formula	space group	case	theory	remark	result
ZrPtSSe3	Pm	-	DFT (LDA)	-	theoretical energy of the lowest unoccupied state relative to the highest occupied state 0.189 eV
Ni2ZnAl2	P-3m1	-	DFT (r2SCAN)	-	electronic density of states near the Fermi level (within about 0.4 eV) 0.409 states/eV per atom
CdGeO4Zn	No. 63	neutral antisite Zn on the Cd sublattice, 28-site supercell	r2SCAN0	-	theoretical largest E_g near the Fermi energy 4.277 eV; theoretical energy of the lowest unoccupied state relative to the highest occupied state 4.277 eV
Fe2PdPtSb4Ti4	No. 82	-	hybrid DFT (HSE06)	-	E_form -0.57 eV per atom
Ge7Si5Sn2	No. 1	neutral antisite Ge on the Si sublattice (site 1 of 5), 28-site supercell	evGW@r2SCAN	-	theoretical largest E_g near the Fermi energy 0.887 eV; theoretical energy of the lowest unoccupied state relative to the highest occupied state 0.887 eV
α-ThSi2-type CaSi2	-	La atom occupying a Ca lattice site, substitution level 1/10	DFT (r2SCAN)	-	lattice parameter along the a axis 4.291 Å; unit cell dimension c 13.47 Å; average bond length at the dopant site (12 nearest neighbors) 3.212 Å; relative variation of the volume per atom 0.997 %
AlOs	-	thin (110)-oriented layer, thickness of about 11 Å, with substitution of the outermost Os by Fe	DFT (LDA)	-	total magnetic moment per atom 0.44 Bohr magnetons per atom
Ga5P3As2	Imm2	(100) surface, 7.8 Å film	hybrid DFT (HSE06)	-	electron affinity (EA) 3.82 eV
TiRh3	Pm-3m	(111) surface, 11.0 Å film	DFT (r2SCAN)	-	γ_surf 2.33 J/m^2
TlOCl	-	Br substituting for Cl in a sheet, 1 in 8	r2SCAN+rVV10	doubtful	electron affinity (EA) 6.26 eV
AlCsF6Hg	No. 149	neutral native F interstitial, 27-atom supercell, elemental reference states	r2SCAN+D3(BJ)-ATM	doubtful: it includes the strain energy of another functional's geometry	energy of formation 0.18 eV
Au3Pt	No. 25	-	DFT (LDA)	-	electronic density of states near the Fermi level (within about 0.4 eV) 0.464 states/eV per atom